Calculated properties

GdCoNi₄ (Cmmm); MACE-MPA-0 (machine-learned potential); bulk modulus B_0: 149 GPa
CaPbTi2O6 (Pmm2); PBE0; calculated VBM–CBM gap: 4.73 eV
laitakarite (Bi₄Se₃); PBE+D3(BJ); cell parameter a: 4.275 Å; c: 39.34 Å [experimental value: a = 4.27, c = 40 Å (hexagonal axes, R-3m, single crystal, X-ray diffraction)]
Ni3Sn4 (C2/m), (110) surface, 11.4 Å film; MACE-MPA-0 (machine-learned potential); surface energy per unit area: 1.00 J m-2
C11b Cr₂Al(1 0 0) surface, film 4.4 angstroms in thickness; PBEsol (remark: doubtful); D(E) averaged from about 0.2 eV below to about 0.2 eV above E_F: 1.430 states/eV per atom
D022-TiGa₃(1 0 0) surface, film 5.6 angstroms in thickness; LDA (remark: doubtful: it includes the strain energy of another functional's geometry); surface energy per unit area: 1.79 J m-2
InGaO₃, (100) thin film, approximately 13 Å thick, indexed in the ordered unit cell, with Gd on the outermost In sites; r2SCAN; maximum local spin moment: 6.810 Bohr magnetons
Pt₄S₃Se₄Te (Pm), ultrathin sheet, 2 layers thick; PBE+D3(BJ); mean nearest-neighbour distance: 2.463 Å; separation of the outermost nuclei along the surface normal: 17.32 Å; mean interlayer distance: 9.752 Å
MgZnO₂(0 1 0) surface (Pmc2₁), film 5.6 angstroms in thickness; MACE-MPA-0+D3(BJ) (machine-learned potential); surface energy per unit area: 1.51 J m-2
Cd₃Hg₂SeTe₄(1 0 0) surface (I4̄m2), film 4.6 angstroms in thickness; PBE; calculated E_g^dir: 1.450 eV
CdZn₅Te₆ (P1), neutral missing Te atom (VTe) (site 5 of 6), 24-atom cell, μ_i = μ_i(pure element); PET-MAD-S 1.6+D3(BJ) (machine-learned potential); formation energy E_f: 3.23 eV
Ca₃CoTiO₆ (R3̄c); rigid-ion Morse (force field); second-order elastic constant C44: 54.61 GPa; max. Γ phonon freq. (computed cell): 796.4 cm⁻¹; ν_H: 0.286; longitudinal sound velocity v_l (polycrystalline): 6.867 km s⁻¹; transverse wave speed c_T in a polycrystalline solid: 3.759 km s⁻¹; Debye temperature (elastic): 542.1 K
Cu₂O (P4₂/nnm), substitutional F impurity at the O site (FO), 1-in-8 doping, with +0.8% equibiaxial strain parallel to (001); SevenNet-0 (machine-learned potential); substitution energy E_sub: 0.29 eV
InAl3N4 (P3m1), neutral N vacancy (site 1 of 4), 32-atom cell; HSE06 (remark: doubtful: the step to a band edge, which was taken from another method's bands, may not hold here); calculated widest gap in the density of states around E_F: 2.022 eV
zinc-blende AlP (F-43m); PBEsol; calculated VBM–CBM gap: 1.45 eV [experimental value: band gap = 2.5 eV (sphalerite, 298 K)]
Li₂AgCd(1 0 0) surface (F4̄3m), film 6.9 angstroms in thickness; PET-OMAD-S (machine-learned potential); surface energy per unit area: 0.74 J m-2
CaV₂O₆ (C2/m); PBE; calculated VBM–CBM gap: 2.68 eV
wurtzite CdS(101̄0) surface, film 14.3 angstroms in thickness; PBE0@PBE; CBM depth below vacuum: 3.97 eV [experimental value: CdS (P63mc): electron affinity = 4.5 eV (n-type)]
Sb₄SeTe₅, ultrathin sheet; PBE; E_vac − E_VBM: 4.96 eV
zinc-blende GaN(1 1 0) surface (F4̄3m), film 9.5 angstroms in thickness; r2SCAN; E_vac − E_VBM: 6.07 eV [experimental value: GaN (P63mc): ionisation energy = 7.5 eV (p-type; sum of electron affinity and band gap)]
FeB-type TiB; LDA; D(E) averaged from about 0.4 eV below to about 0.4 eV above E_F: 0.546 states/eV per atom
ScSi2TaO8 (I-4m2), Sb substituting for Si (site 2 of 2), 1 in 6; SCAN; net spin magnetic moment per cell: 1 Bohr magnetons; maximum local spin moment: 0.202 Bohr magnetons
B2 CoAl(1 1 0) surface, film 22.2 angstroms in thickness; PBE; workfunction: 4.87 eV
ScGaAl2O6 (R3), Si substituting for Ga, 1 in 4; LDA; substitution energy E_sub: 1.00 eV